{"formula": "a-SiO2 with an OH site density of 4.1 sites/nm²", "case": "reaction O-[C4H12NSi]* + Hf(NO3)4 → O-Hf(NO3)3* + [C4H12NSi]NO3 at a full inhibitor layer of bis(dimethylamino)dimethylsilane (bound by SiMe2(NMe2)2 + H* → SiC4H12N* + C2H7N; 2.1 per nm²), 1.45 nm² cell", "xc": "rev-vdW-DF2//r2SCAN+rVV10", "remark": "not checked against measurements; one patch of a glass that a learned potential made; the slab has a lower form", "energy of the transition state with respect to the separated reactants [eV]": 1.99, "surface reaction barrier starting from the adsorbed state [eV]": 2.44, "reaction energy from the separated reactants to the adsorbed products [eV]": 0.47, "reaction energy from the separated reactants to the separated products [eV]": 0.52}
{"formula": "bare (0001) face of ruthenium", "case": "reaction [C6H17N2Si]* + HfCp2Cl2 → Cl* + [C6H17N2Si]Hf(C5H5)2Cl* (HfCp2Cl2 = dichlorobis(cyclopentadienyl)hafnium) at a full inhibitor layer of bis(dimethylamino)dimethylsilane (bound by SiMe2(NMe2)2 → SiC6H17N2* + ½ H2; 1.9 per nm²), 1.57 nm² cell", "xc": "rev-vdW-DF2//r2SCAN+rVV10", "remark": "not checked against measurements; from a constrained structure, not a true saddle; the true top may be higher", "energy of the transition state with respect to the separated reactants [eV]": 1.50, "surface reaction barrier starting from the adsorbed state [eV]": 2.07}
{"formula": "bare (110) face of tungsten", "case": "reaction Mo(PhEt)2 → C16H19Mo* + H* (by C-H scission; Mo(PhEt)2 = bis(ethylbenzene)molybdenum) at a full inhibitor layer of butanethiol (bound by BuSH → C4H9* + S* + ½ H2; 2.7 per nm²), 1.48 nm² cell", "xc": "r2SCAN+rVV10", "remark": "not checked against measurements; a structure isn't fully relaxed; an unconfirmed saddle; the inhibitors move aside, over an unknown barrier", "energy of the transition state with respect to the separated reactants [eV]": 0.65, "ΔE_TS = E_TS(with inhibitor) − E_TS(without inhibitor), best site on each surface [eV]": 4.55}
{"formula": "amorphous Si3N4 surface with 4.3 NH2 nm⁻² and 4.3 NH nm⁻²", "case": "reaction [C2H3O2]* + Hf(NMe2)4 → NMe2* + [C2H3O2]Hf(NMe2)3 (Hf(NMe2)4 = tetrakis(dimethylamido)hafnium) at a full inhibitor layer of acetic acid (bound by AcOH + NH2* → C2H3O2* + NH3; 4.3 per nm²), less one molecule per cell,, 1.16 nm² cell", "xc": "ωB97M-V//r2SCAN+rVV10", "remark": "not checked against measurements; from a constrained structure, not a true saddle; its edge-sharing tetrahedra may be unusually reactive; one patch of a glass that a learned potential made; the slab has a lower form", "energy of the transition state with respect to the separated reactants [eV]": 0.00, "surface reaction barrier starting from the adsorbed state [eV]": 1.24}